Calculated properties

* orthorhombic magnesium diselenite in Pbcn, No. 60: GW (G0W0@r2SCAN) theoretical least direct gap 5.50 eV, quasiparticle weight at valence top 0.79, quasiparticle weight at conduction bottom 0.81, theoretical band gap with spin-orbit coupling 5.49 eV, theoretical least direct gap with spin-orbit coupling 5.49 eV
* monoclinic Na2SrZrCl8 in P2/m, No. 10: HSE06 theoretical least direct gap 3.93 eV, theoretical band gap with spin-orbit coupling 3.93 eV
* rhombohedral K4HgBi2 in R-3m, No. 166: HSE06 theoretical least direct gap 0.99 eV, theoretical band gap with spin-orbit coupling 0.51 eV, theoretical least direct gap with spin-orbit coupling 0.51 eV
* FeW(PO4)2 in P21/m: HSE06 theoretical least direct gap 1.76 eV
* orthorhombic Li2SiSeS2 in Cmc2_1, No. 36: HSE06 theoretical least direct gap 4.03 eV, theoretical band gap with spin-orbit coupling 3.94 eV
* SrMgNiH4 in P213: HSE06 theoretical least direct gap 2.91 eV, theoretical band gap with spin-orbit coupling 2.79 eV
* elpasolite Cs2NaYbBr6: HSE06 theoretical least direct gap 2.63 eV
* rhombohedral KIn2AcBr6 in R3, No. 146: HSE06 theoretical least direct gap 4.17 eV, theoretical band gap with spin-orbit coupling 3.91 eV, theoretical least direct gap with spin-orbit coupling 4.07 eV
* monoclinic KNa2Tl3F6 in C2/m, No. 12: HSE06 theoretical least direct gap 3.87 eV, theoretical band gap with spin-orbit coupling 3.52 eV, theoretical least direct gap with spin-orbit coupling 3.71 eV
* rhombohedral CeMn2SnO6 in R3, No. 146: HSE06 theoretical least direct gap 2.48 eV, theoretical band gap with spin-orbit coupling 2.38 eV
* monoclinic MnAl6Si4O19 in P2_1/m, No. 11: HSE06 theoretical least direct gap 2.86 eV
* orthorhombic PtSiS in Pca2_1, No. 29: HSE06 theoretical least direct gap 2.29 eV, theoretical band gap with spin-orbit coupling 1.80 eV, theoretical least direct gap with spin-orbit coupling 2.23 eV